Relaxed structures from a DFT study of an adlayer of MeCp on Al-terminated D023-ZrAl3(110)

They can include metastable forms and reference structures, such as a clean host or a free molecule. Learned potentials proposed many of the starting structures, and made any amorphous part.

A slab (Al110C12H14Zr30), relaxed in rev-vdW-DF2 with the first 80 atoms held:
166
Lattice="16.5987 0 0 -7.5872 14.7631 0 0 0 27.5" pbc="T T F"
Al 8.299 0 6
Al 15.389 0.738 6
Al 5.881 1.476 6
Al 12.971 2.215 6
Al 3.462 2.953 6
Al 10.552 3.691 6
Al 1.044 4.429 6
Al 8.134 5.167 6
Al -1.375 5.905 6
Al 5.715 6.643 6
Al -3.794 7.382 6
Al 3.296 8.12 6
Al 10.386 8.858 6
Al 0.878 9.596 6
Al 7.968 10.334 6
Al -1.541 11.072 6
Al 5.549 11.81 6
Al -3.959 12.549 6
Al 3.131 13.287 6
Al -6.378 14.025 6
Al 3.546 0.37 7.417
Zr 10.692 1.2 7.417
Zr 1.07 1.753 7.417
Al 8.216 2.583 7.417
Al -1.292 3.323 7.417
Zr 5.854 4.153 7.417
Zr 12.831 4.705 7.417
Al 3.379 5.535 7.417
Al 10.47 6.275 7.417
Zr 1.017 7.105 7.417
Zr 7.994 7.658 7.417
Al -1.458 8.488 7.417
Al 5.633 9.228 7.417
Zr -3.82 10.058 7.417
Zr 3.157 10.611 7.417
Al 10.303 11.441 7.417
Al 0.796 12.181 7.417
Zr 7.942 13.011 7.417
Zr -1.68 13.563 7.417
Al 5.466 14.393 7.417
Al 8.299 0 8.834
Al 15.389 0.738 8.834
Al 5.881 1.476 8.834
Al 12.971 2.215 8.834
Al 3.462 2.953 8.834
Al 10.552 3.691 8.834
Al 1.044 4.429 8.834
Al 8.134 5.167 8.834
Al -1.375 5.905 8.834
Al 5.715 6.643 8.834
Al -3.794 7.382 8.834
Al 3.296 8.12 8.834
Al 10.386 8.858 8.834
Al 0.878 9.596 8.834
Al 7.968 10.334 8.834
Al -1.541 11.072 8.834
Al 5.549 11.81 8.834
Al -3.959 12.549 8.834
Al 3.131 13.287 8.834
Al -6.378 14.025 8.834
Zr 3.488 0.276 10.25
Al 10.634 1.106 10.25
Al 1.127 1.846 10.25
Zr 8.273 2.676 10.25
Zr -1.349 3.229 10.25
Al 5.797 4.059 10.25
Al 12.889 4.799 10.25
Zr 3.436 5.629 10.25
Zr 10.413 6.182 10.25
Al 0.96 7.012 10.25
Al 8.051 7.752 10.25
Zr -1.401 8.582 10.25
Zr 5.576 9.134 10.25
Al -3.877 9.964 10.25
Al 3.214 10.704 10.25
Zr 10.36 11.534 10.25
Zr 0.738 12.087 10.25
Al 7.885 12.917 10.25
Al -1.623 13.657 10.25
Zr 5.523 14.487 10.25
Al 5.877 1.475 11.579
Al 3.461 2.955 11.581
Al 1.041 4.43 11.585
Al -1.373 5.904 11.585
Al -3.794 7.382 11.575
Al 10.387 8.856 11.575
Al 7.968 10.334 11.581
Al 5.548 11.807 11.582
Al 3.129 13.283 11.581
Al 0.712 14.758 11.579
Al 15.383 0.743 11.701
Al 12.982 2.209 11.698
Al 10.54 3.698 11.708
Al 8.137 5.164 11.704
Al 5.696 6.656 11.719
Al 3.308 8.112 11.722
Al 0.859 9.607 11.726
Al -1.523 11.061 11.725
Al -3.972 12.556 11.721
Al -6.359 14.015 11.717
Zr 10.691 1.196 13.036
Zr 1.082 1.757 13.047
Zr 5.839 4.15 13.042
Zr 12.831 4.705 13.047
Zr 7.99 7.669 13.048
Zr 7.945 12.996 13.041
Zr 1.002 7.091 13.055
Zr -3.826 10.039 13.053
Zr 3.162 10.629 13.053
Zr -1.667 13.575 13.051
Al 3.513 0.297 13.396
Al -1.357 3.202 13.356
Al 3.412 5.608 13.396
Al 10.379 6.14 13.405
Al -1.416 8.556 13.414
Al 5.582 9.163 13.397
Al 10.353 11.511 13.399
Al 0.755 12.116 13.413
Al 5.555 14.52 13.416
Al 8.304 2.74 13.465
Al 8.312 0.034 14.217
Al 5.905 1.49 14.219
Al 3.467 2.952 14.226
Al 1.034 4.418 14.235
Al -1.388 5.882 14.231
Al 12.793 7.362 14.209
Al 10.38 8.847 14.212
Al 7.965 10.334 14.224
Al 5.55 11.829 14.227
Al 3.149 13.313 14.223
Al 5.674 6.665 14.528
Al 3.3 8.117 14.545
Al -3.964 12.553 14.545
Al -6.34 14.007 14.524
Al 15.473 0.703 14.646
Al 12.948 2.227 14.611
Al 0.86 9.608 14.555
Al -1.524 11.062 14.554
Al 10.6 3.664 14.68
Al 8.05 5.223 14.683
C 13.707 1.983 16.693
H 11.419 6.32 16.727
C 14.981 1.241 16.759
H 9.877 7.225 16.805
H 8.009 12.77 16.79
H 13.667 3.059 16.889
C 10.225 3.772 16.906
C 8.247 4.949 16.912
H -0.664 1.736 16.959
H 9.224 1.746 17.013
C 9.126 2.831 17.014
H 6.939 3.115 17.013
C 7.942 3.537 17.013
C 9.666 5.087 16.952
C 12.693 1.053 17.074
H 11.627 1.266 17.131
H 11.255 3.572 17.212
H 7.566 5.759 17.182
C 10.419 6.348 17.19
C 7.09 14.681 17.198
C 5.688 14.566 17.309
C 8.071 13.601 17.515
H 9.106 13.973 17.51
H 5.149 13.651 17.554
H 10.563 6.496 18.275
H 7.862 13.183 18.512

A slab (Al110C12H14Zr30), relaxed in rev-vdW-DF2 with the first 80 atoms held:
166
Lattice="16.5987 0 0 -7.5872 14.7631 0 0 0 27.5" pbc="T T F"
Al 8.299 0 6
Al 15.389 0.738 6
Al 5.881 1.476 6
Al 12.971 2.215 6
Al 3.462 2.953 6
Al 10.552 3.691 6
Al 1.044 4.429 6
Al 8.134 5.167 6
Al -1.375 5.905 6
Al 5.715 6.643 6
Al -3.794 7.382 6
Al 3.296 8.12 6
Al 10.386 8.858 6
Al 0.878 9.596 6
Al 7.968 10.334 6
Al -1.541 11.072 6
Al 5.549 11.81 6
Al -3.959 12.549 6
Al 3.131 13.287 6
Al -6.378 14.025 6
Al 3.546 0.37 7.417
Zr 10.692 1.2 7.417
Zr 1.07 1.753 7.417
Al 8.216 2.583 7.417
Al -1.292 3.323 7.417
Zr 5.854 4.153 7.417
Zr 12.831 4.705 7.417
Al 3.379 5.535 7.417
Al 10.47 6.275 7.417
Zr 1.017 7.105 7.417
Zr 7.994 7.658 7.417
Al -1.458 8.488 7.417
Al 5.633 9.228 7.417
Zr -3.82 10.058 7.417
Zr 3.157 10.611 7.417
Al 10.303 11.441 7.417
Al 0.796 12.181 7.417
Zr 7.942 13.011 7.417
Zr -1.68 13.563 7.417
Al 5.466 14.393 7.417
Al 8.299 0 8.834
Al 15.389 0.738 8.834
Al 5.881 1.476 8.834
Al 12.971 2.215 8.834
Al 3.462 2.953 8.834
Al 10.552 3.691 8.834
Al 1.044 4.429 8.834
Al 8.134 5.167 8.834
Al -1.375 5.905 8.834
Al 5.715 6.643 8.834
Al -3.794 7.382 8.834
Al 3.296 8.12 8.834
Al 10.386 8.858 8.834
Al 0.878 9.596 8.834
Al 7.968 10.334 8.834
Al -1.541 11.072 8.834
Al 5.549 11.81 8.834
Al -3.959 12.549 8.834
Al 3.131 13.287 8.834
Al -6.378 14.025 8.834
Zr 3.488 0.276 10.25
Al 10.634 1.106 10.25
Al 1.127 1.846 10.25
Zr 8.273 2.676 10.25
Zr -1.349 3.229 10.25
Al 5.797 4.059 10.25
Al 12.889 4.799 10.25
Zr 3.436 5.629 10.25
Zr 10.413 6.182 10.25
Al 0.96 7.012 10.25
Al 8.051 7.752 10.25
Zr -1.401 8.582 10.25
Zr 5.576 9.134 10.25
Al -3.877 9.964 10.25
Al 3.214 10.704 10.25
Zr 10.36 11.534 10.25
Zr 0.738 12.087 10.25
Al 7.885 12.917 10.25
Al -1.623 13.657 10.25
Zr 5.523 14.487 10.25
Al 8.299 0 11.568
Al 5.882 1.477 11.575
Al 3.461 2.952 11.581
Al 1.045 4.428 11.581
Al -1.372 5.901 11.577
Al -3.794 7.382 11.575
Al 10.383 8.863 11.577
Al 7.966 10.336 11.581
Al 5.551 11.811 11.581
Al 3.13 13.286 11.575
Al 15.374 0.748 11.722
Al 12.989 2.203 11.721
Al 10.546 3.696 11.707
Al 8.144 5.162 11.707
Al 5.7 6.651 11.717
Al 3.311 8.112 11.717
Al 0.868 9.601 11.706
Al -1.535 11.067 11.707
Al -3.977 12.56 11.721
Al -6.363 14.015 11.722
Zr 1.078 1.766 13.05
Zr 5.851 4.144 13.048
Zr 12.846 4.714 13.044
Zr 1.014 7.095 13.043
Zr 7.996 7.668 13.043
Zr -3.834 10.05 13.045
Zr 3.16 10.619 13.049
Zr 7.933 12.997 13.05
Zr 10.69 1.189 13.053
Zr -1.678 13.574 13.052
Al 3.494 0.298 13.398
Al 8.3 2.719 13.416
Al -1.329 3.251 13.398
Al 3.426 5.609 13.381
Al 5.586 9.155 13.38
Al 10.34 11.512 13.398
Al 0.712 12.044 13.417
Al 5.517 14.464 13.398
Al 10.381 6.126 13.473
Al -1.37 8.638 13.473
Al 8.299 0.001 14.193
Al 5.884 1.475 14.209
Al 3.469 2.961 14.228
Al 1.045 4.443 14.228
Al -1.383 5.925 14.214
Al -3.794 7.382 14.207
Al 10.394 8.838 14.215
Al 7.967 10.32 14.228
Al 5.542 11.803 14.228
Al 3.126 13.288 14.209
Al 15.385 0.743 14.549
Al 13.01 2.194 14.531
Al 5.691 6.662 14.524
Al 3.32 8.102 14.524
Al -3.999 12.568 14.531
Al -6.374 14.021 14.549
Al 10.633 3.645 14.687
Al 8.056 5.209 14.691
Al 0.955 9.55 14.689
Al -1.618 11.122 14.689
H 7.3 2.511 16.713
H 0.322 13.068 16.733
H 8.865 1.651 16.817
H 1.841 12.124 16.799
C 10.428 3.972 16.912
C 8.42 5.096 16.897
C 0.582 9.62 16.91
C -1.378 10.826 16.901
C 9.013 3.796 16.951
C 10.697 5.393 17.006
H 11.689 5.84 17.007
C 9.493 6.066 17.002
H 9.357 7.146 17.001
H -0.437 7.61 17.007
C -0.529 8.695 17.006
H -2.713 9.01 17
C -1.703 9.417 17.002
C 0.046 10.942 16.952
C 8.293 2.515 17.189
H 11.131 3.183 17.189
H 7.382 5.28 17.185
H 1.614 9.392 17.189
H -2.045 11.644 17.186
C 0.815 12.195 17.19
H 8.139 2.372 18.273
H 0.885 12.386 18.275

A slab (Al110C12H14Zr30), relaxed in rev-vdW-DF2 with the first 80 atoms held:
166
Lattice="16.5987 0 0 -7.5872 14.7631 0 0 0 27.5" pbc="T T F"
Al 8.299 0 6
Al 15.389 0.738 6
Al 5.881 1.476 6
Al 12.971 2.215 6
Al 3.462 2.953 6
Al 10.552 3.691 6
Al 1.044 4.429 6
Al 8.134 5.167 6
Al -1.375 5.905 6
Al 5.715 6.643 6
Al -3.794 7.382 6
Al 3.296 8.12 6
Al 10.386 8.858 6
Al 0.878 9.596 6
Al 7.968 10.334 6
Al -1.541 11.072 6
Al 5.549 11.81 6
Al -3.959 12.549 6
Al 3.131 13.287 6
Al -6.378 14.025 6
Al 3.546 0.37 7.417
Zr 10.692 1.2 7.417
Zr 1.07 1.753 7.417
Al 8.216 2.583 7.417
Al -1.292 3.323 7.417
Zr 5.854 4.153 7.417
Zr 12.831 4.705 7.417
Al 3.379 5.535 7.417
Al 10.47 6.275 7.417
Zr 1.017 7.105 7.417
Zr 7.994 7.658 7.417
Al -1.458 8.488 7.417
Al 5.633 9.228 7.417
Zr -3.82 10.058 7.417
Zr 3.157 10.611 7.417
Al 10.303 11.441 7.417
Al 0.796 12.181 7.417
Zr 7.942 13.011 7.417
Zr -1.68 13.563 7.417
Al 5.466 14.393 7.417
Al 8.299 0 8.834
Al 15.389 0.738 8.834
Al 5.881 1.476 8.834
Al 12.971 2.215 8.834
Al 3.462 2.953 8.834
Al 10.552 3.691 8.834
Al 1.044 4.429 8.834
Al 8.134 5.167 8.834
Al -1.375 5.905 8.834
Al 5.715 6.643 8.834
Al -3.794 7.382 8.834
Al 3.296 8.12 8.834
Al 10.386 8.858 8.834
Al 0.878 9.596 8.834
Al 7.968 10.334 8.834
Al -1.541 11.072 8.834
Al 5.549 11.81 8.834
Al -3.959 12.549 8.834
Al 3.131 13.287 8.834
Al -6.378 14.025 8.834
Zr 3.488 0.276 10.25
Al 10.634 1.106 10.25
Al 1.127 1.846 10.25
Zr 8.273 2.676 10.25
Zr -1.349 3.229 10.25
Al 5.797 4.059 10.25
Al 12.889 4.799 10.25
Zr 3.436 5.629 10.25
Zr 10.413 6.182 10.25
Al 0.96 7.012 10.25
Al 8.051 7.752 10.25
Zr -1.401 8.582 10.25
Zr 5.576 9.134 10.25
Al -3.877 9.964 10.25
Al 3.214 10.704 10.25
Zr 10.36 11.534 10.25
Zr 0.738 12.087 10.25
Al 7.885 12.917 10.25
Al -1.623 13.657 10.25
Zr 5.523 14.487 10.25
Al 5.879 1.476 11.581
Al 3.46 2.954 11.585
Al 1.047 4.427 11.585
Al -1.375 5.9 11.577
Al 12.801 7.381 11.578
Al 10.385 8.859 11.581
Al 7.97 10.337 11.582
Al 5.55 11.814 11.581
Al 3.13 13.288 11.575
Al 0.713 14.761 11.577
Al 15.371 0.751 11.726
Al 12.988 2.204 11.725
Al 10.539 3.699 11.721
Al 8.152 5.156 11.716
Al 5.708 6.646 11.7
Al 3.308 8.113 11.698
Al 0.865 9.602 11.707
Al -1.537 11.07 11.705
Al -3.978 12.561 11.719
Al -6.366 14.018 11.722
Zr 5.856 4.139 13.047
Zr 1.019 7.099 13.037
Zr 8.007 7.661 13.042
Zr -3.836 10.057 13.042
Zr 3.153 10.613 13.044
Zr -1.684 13.574 13.048
Zr 10.686 1.182 13.053
Zr 1.075 1.772 13.056
Zr 12.844 4.718 13.051
Zr 7.926 12.997 13.053
Al 3.495 0.302 13.4
Al 8.266 2.649 13.396
Al -1.333 3.259 13.415
Al 3.455 5.645 13.354
Al 10.434 6.201 13.401
Al 5.557 9.09 13.417
Al 10.335 11.513 13.394
Al 0.705 12.045 13.407
Al 5.508 14.46 13.412
Al -1.373 8.644 13.459
Al 5.88 1.474 14.226
Al 3.464 2.965 14.234
Al 1.055 4.453 14.232
Al -1.365 5.939 14.214
Al -3.773 7.396 14.219
Al 10.388 8.859 14.225
Al 7.95 10.323 14.228
Al 5.536 11.782 14.223
Al 3.119 13.267 14.209
Al 0.707 14.75 14.215
Al 10.546 3.694 14.544
Al 8.167 5.144 14.521
Al -4.001 12.568 14.529
Al -6.375 14.022 14.545
Al 15.372 0.75 14.555
Al 12.987 2.204 14.554
Al 5.783 6.584 14.642
Al 3.271 8.13 14.613
Al 0.92 9.558 14.674
Al -1.619 11.13 14.686
C 3.837 7.62 16.69
H 0.493 12.992 16.747
C 5.04 6.769 16.763
H 1.94 11.946 16.803
H 4.99 5.692 16.943
H 2.848 7.212 16.922
H 8.254 7.607 16.86
C 0.497 9.532 16.921
C -1.365 10.884 16.889
H -0.672 7.605 17.008
C -0.68 8.694 17.005
H -2.834 9.173 16.986
C -1.796 9.503 16.993
C 0.065 10.891 16.953
C 4.269 8.932 17.066
H 3.638 9.82 17.105
C 6.12 7.592 17.194
H 1.5 9.223 17.219
H -1.968 11.75 17.174
C 0.921 12.083 17.199
C 5.645 8.92 17.299
H 7.613 6.053 17.455
C 7.506 7.145 17.527
H 6.258 9.789 17.536
H 1.007 12.263 18.285
H 7.756 7.443 18.558

A slab (Al110C18H21Zr30), relaxed in rev-vdW-DF2 with the first 80 atoms held:
179
Lattice="16.5987 0 0 -7.5872 14.7631 0 0 0 27.5" pbc="T T F"
Al 8.299 0 6
Al 15.389 0.738 6
Al 5.881 1.476 6
Al 12.971 2.215 6
Al 3.462 2.953 6
Al 10.552 3.691 6
Al 1.044 4.429 6
Al 8.134 5.167 6
Al -1.375 5.905 6
Al 5.715 6.643 6
Al -3.794 7.382 6
Al 3.296 8.12 6
Al 10.386 8.858 6
Al 0.878 9.596 6
Al 7.968 10.334 6
Al -1.541 11.072 6
Al 5.549 11.81 6
Al -3.959 12.549 6
Al 3.131 13.287 6
Al -6.378 14.025 6
Al 3.546 0.37 7.417
Zr 10.692 1.2 7.417
Zr 1.07 1.753 7.417
Al 8.216 2.583 7.417
Al -1.292 3.323 7.417
Zr 5.854 4.153 7.417
Zr 12.831 4.705 7.417
Al 3.379 5.535 7.417
Al 10.47 6.275 7.417
Zr 1.017 7.105 7.417
Zr 7.994 7.658 7.417
Al -1.458 8.488 7.417
Al 5.633 9.228 7.417
Zr -3.82 10.058 7.417
Zr 3.157 10.611 7.417
Al 10.303 11.441 7.417
Al 0.796 12.181 7.417
Zr 7.942 13.011 7.417
Zr -1.68 13.563 7.417
Al 5.466 14.393 7.417
Al 8.299 0 8.834
Al 15.389 0.738 8.834
Al 5.881 1.476 8.834
Al 12.971 2.215 8.834
Al 3.462 2.953 8.834
Al 10.552 3.691 8.834
Al 1.044 4.429 8.834
Al 8.134 5.167 8.834
Al -1.375 5.905 8.834
Al 5.715 6.643 8.834
Al -3.794 7.382 8.834
Al 3.296 8.12 8.834
Al 10.386 8.858 8.834
Al 0.878 9.596 8.834
Al 7.968 10.334 8.834
Al -1.541 11.072 8.834
Al 5.549 11.81 8.834
Al -3.959 12.549 8.834
Al 3.131 13.287 8.834
Al -6.378 14.025 8.834
Zr 3.488 0.276 10.25
Al 10.634 1.106 10.25
Al 1.127 1.846 10.25
Zr 8.273 2.676 10.25
Zr -1.349 3.229 10.25
Al 5.797 4.059 10.25
Al 12.889 4.799 10.25
Zr 3.436 5.629 10.25
Zr 10.413 6.182 10.25
Al 0.96 7.012 10.25
Al 8.051 7.752 10.25
Zr -1.401 8.582 10.25
Zr 5.576 9.134 10.25
Al -3.877 9.964 10.25
Al 3.214 10.704 10.25
Zr 10.36 11.534 10.25
Zr 0.738 12.087 10.25
Al 7.885 12.917 10.25
Al -1.623 13.657 10.25
Zr 5.523 14.487 10.25
Al 5.882 1.476 11.577
Al 3.463 2.95 11.569
Al 1.038 4.43 11.578
Al -1.376 5.909 11.581
Al 12.802 7.381 11.583
Al 10.386 8.857 11.585
Al 7.97 10.333 11.587
Al 5.549 11.806 11.585
Al 3.132 13.288 11.579
Al 0.711 14.761 11.581
Al 15.374 0.745 11.72
Al 12.986 2.206 11.713
Al 10.546 3.696 11.7
Al 8.145 5.159 11.702
Al 5.705 6.65 11.707
Al 3.302 8.119 11.702
Al 0.861 9.606 11.715
Al -1.526 11.063 11.722
Al -3.97 12.552 11.699
Al -6.367 14.017 11.706
Zr 10.69 1.188 13.042
Zr 1.077 1.767 13.043
Zr 5.848 4.144 13.043
Zr 12.844 4.713 13.045
Zr 1.007 7.103 13.045
Zr -3.83 10.043 13.048
Zr 3.155 10.626 13.037
Zr -1.675 13.578 13.047
Zr 7.998 7.659 13.051
Zr 7.935 12.996 13.054
Al 3.465 0.246 13.437
Al 8.299 2.705 13.418
Al -1.327 3.254 13.387
Al 10.41 6.162 13.358
Al -1.42 8.558 13.381
Al 5.555 9.109 13.374
Al 10.363 11.543 13.368
Al 0.745 12.112 13.388
Al 5.507 14.46 13.388
Al 3.463 5.689 13.482
Al 8.29 0.012 14.224
Al 5.881 1.489 14.214
Al 3.469 2.965 14.194
Al 1.065 4.436 14.217
Al -1.37 5.905 14.227
Al 12.8 7.381 14.23
Al 10.378 8.847 14.23
Al 7.96 10.319 14.23
Al 5.545 11.798 14.23
Al 3.125 13.287 14.223
Al 15.362 0.754 14.523
Al 13.003 2.199 14.512
Al 0.839 9.615 14.518
Al -1.524 11.057 14.529
Al 10.64 3.656 14.638
Al 8.118 5.179 14.61
Al -3.906 12.501 14.62
Al 5.765 6.619 14.661
Al 3.232 8.194 14.657
Al -6.449 14.055 14.653
H 1.325 2.002 16.632
H 5.754 8.846 16.647
H 4.469 3.844 16.717
C 8.849 4.896 16.688
C -4.765 12.678 16.691
C -5.926 13.584 16.75
C 10.162 4.23 16.764
C 5.059 8.016 16.764
C 3.631 8.12 16.82
H -4.852 11.596 16.811
H 10.899 0.98 16.882
H 11.093 4.775 16.938
H 8.751 5.963 16.915
C 5.404 6.655 16.964
H 3.118 9.061 17.031
H 9.674 13.211 17.004
C 7.887 3.902 17.056
H 6.809 4.048 17.091
H -2.612 13.082 17.14
C -3.635 13.452 17.069
C 2.148 0.092 17.205
C 9.936 2.89 17.188
C 4.19 5.919 17.25
H 6.414 6.31 17.189
C 3.133 6.809 17.166
C 3.544 0.011 17.321
C 8.539 2.691 17.287
H 2.08 6.553 17.288
H 11.994 2.278 17.426
C 1.319 1.301 17.488
H 8.056 1.74 17.515
C 10.976 1.873 17.526
H 4.204 0.841 17.576
C 4.105 4.461 17.561
H 0.269 1.04 17.685
H 3.067 4.164 17.768
H 1.715 1.842 18.361
H 4.716 4.197 18.441
H 10.845 1.539 18.568

A slab (Al110C18H21Zr30), relaxed in rev-vdW-DF2 with the first 80 atoms held:
179
Lattice="16.5987 0 0 -7.5872 14.7631 0 0 0 27.5" pbc="T T F"
Al 8.299 0 6
Al 15.389 0.738 6
Al 5.881 1.476 6
Al 12.971 2.215 6
Al 3.462 2.953 6
Al 10.552 3.691 6
Al 1.044 4.429 6
Al 8.134 5.167 6
Al -1.375 5.905 6
Al 5.715 6.643 6
Al -3.794 7.382 6
Al 3.296 8.12 6
Al 10.386 8.858 6
Al 0.878 9.596 6
Al 7.968 10.334 6
Al -1.541 11.072 6
Al 5.549 11.81 6
Al -3.959 12.549 6
Al 3.131 13.287 6
Al -6.378 14.025 6
Al 3.546 0.37 7.417
Zr 10.692 1.2 7.417
Zr 1.07 1.753 7.417
Al 8.216 2.583 7.417
Al -1.292 3.323 7.417
Zr 5.854 4.153 7.417
Zr 12.831 4.705 7.417
Al 3.379 5.535 7.417
Al 10.47 6.275 7.417
Zr 1.017 7.105 7.417
Zr 7.994 7.658 7.417
Al -1.458 8.488 7.417
Al 5.633 9.228 7.417
Zr -3.82 10.058 7.417
Zr 3.157 10.611 7.417
Al 10.303 11.441 7.417
Al 0.796 12.181 7.417
Zr 7.942 13.011 7.417
Zr -1.68 13.563 7.417
Al 5.466 14.393 7.417
Al 8.299 0 8.834
Al 15.389 0.738 8.834
Al 5.881 1.476 8.834
Al 12.971 2.215 8.834
Al 3.462 2.953 8.834
Al 10.552 3.691 8.834
Al 1.044 4.429 8.834
Al 8.134 5.167 8.834
Al -1.375 5.905 8.834
Al 5.715 6.643 8.834
Al -3.794 7.382 8.834
Al 3.296 8.12 8.834
Al 10.386 8.858 8.834
Al 0.878 9.596 8.834
Al 7.968 10.334 8.834
Al -1.541 11.072 8.834
Al 5.549 11.81 8.834
Al -3.959 12.549 8.834
Al 3.131 13.287 8.834
Al -6.378 14.025 8.834
Zr 3.488 0.276 10.25
Al 10.634 1.106 10.25
Al 1.127 1.846 10.25
Zr 8.273 2.676 10.25
Zr -1.349 3.229 10.25
Al 5.797 4.059 10.25
Al 12.889 4.799 10.25
Zr 3.436 5.629 10.25
Zr 10.413 6.182 10.25
Al 0.96 7.012 10.25
Al 8.051 7.752 10.25
Zr -1.401 8.582 10.25
Zr 5.576 9.134 10.25
Al -3.877 9.964 10.25
Al 3.214 10.704 10.25
Zr 10.36 11.534 10.25
Zr 0.738 12.087 10.25
Al 7.885 12.917 10.25
Al -1.623 13.657 10.25
Zr 5.523 14.487 10.25
Al 8.297 0.003 11.58
Al 5.881 1.477 11.582
Al 3.462 2.95 11.579
Al 1.044 4.427 11.574
Al -1.373 5.899 11.571
Al -3.793 7.383 11.577
Al 10.385 8.861 11.571
Al 7.968 10.333 11.58
Al 5.551 11.806 11.576
Al 3.123 13.284 11.571
Al 15.384 0.742 11.706
Al 12.982 2.208 11.708
Al 10.54 3.699 11.705
Al 8.137 5.164 11.697
Al 5.699 6.655 11.719
Al 3.312 8.112 11.719
Al 0.869 9.601 11.707
Al -1.531 11.067 11.709
Al -3.973 12.559 11.721
Al -6.362 14.016 11.718
Zr 10.686 1.196 13.039
Zr 1.077 1.758 13.049
Zr 5.843 4.145 13.043
Zr 12.836 4.708 13.049
Zr 1.01 7.089 13.043
Zr 7.997 7.67 13.047
Zr -3.829 10.046 13.043
Zr 7.941 12.996 13.04
Zr 3.163 10.621 13.053
Zr -1.672 13.574 13.055
Al 8.274 2.691 13.342
Al 3.503 0.298 13.386
Al -1.364 3.192 13.401
Al 3.421 5.605 13.38
Al 5.588 9.157 13.389
Al 10.346 11.508 13.383
Al 0.722 12.054 13.419
Al 10.383 6.138 13.457
Al -1.374 8.632 13.471
Al 5.564 14.541 13.467
Al 8.313 0.01 14.217
Al 5.885 1.474 14.228
Al 3.459 2.952 14.226
Al 1.036 4.434 14.209
Al -1.389 5.915 14.198
Al 12.802 7.372 14.21
Al 10.397 8.846 14.205
Al 7.967 10.335 14.225
Al 5.546 11.827 14.215
Al 3.15 13.303 14.198
Al 5.685 6.653 14.527
Al 3.323 8.097 14.522
Al -3.99 12.563 14.525
Al -6.35 14.005 14.523
Al 10.562 3.648 14.635
Al 8.044 5.205 14.636
Al 15.473 0.688 14.681
Al 12.936 2.251 14.671
Al 0.952 9.541 14.681
Al -1.61 11.123 14.687
H 7.717 3.491 16.697
C 9.958 3.813 16.732
H -1.628 4.155 16.692
C 8.55 4.193 16.719
H 0.484 12.998 16.708
H -0.146 3.163 16.826
H 9.828 8.165 16.848
H 1.95 11.979 16.821
C 15.106 0.708 16.916
C 13.186 1.977 16.892
C 14.614 2.046 16.947
C 0.564 9.548 16.914
C -1.336 10.846 16.892
C 0.093 10.893 16.95
H 11.795 0.2 16.996
C 12.816 0.579 17.003
H 10.252 2.794 17.003
H -0.547 7.588 16.999
C -0.588 8.676 17.003
H -2.756 9.094 16.988
C -1.728 9.454 16.997
H 6.437 13.495 17.012
C 6.38 14.582 17.01
C 10.68 4.992 17.145
C 8.48 5.564 17.052
H 16.131 0.445 17.187
H 12.555 2.815 17.194
C -1.181 3.276 17.184
H 11.764 5.062 17.249
H 7.561 6.136 17.189
H 1.585 9.269 17.185
H -1.962 11.694 17.181
C 0.92 12.108 17.188
C 9.801 6.057 17.3
C 10.14 7.468 17.649
H 11.22 7.595 17.807
H -1.139 3.49 18.266
H 0.975 12.313 18.272
H 9.619 7.794 18.565
